First-principles data

Crystal	Symmetry	System	Functional	Average volume per atom [A^3/atom]
monoclinic ordered Sn$_{0.25}$Ge$_{0.75}$S	Pm, #6	-	PBEsol	20.7
monoclinic Nb$_{2}$W$_{4}$IrPt	Pm, #6	-	PET-OMat-S (machine-learned potential)	16.4
Zr2CN	P-6m2	4 + 4 superlattice	PBEsol	12.3
monoclinic In$_{2}$AlGaP$_{4}$	Pm, #6	superlattice period 1 + 1	PBE	23.6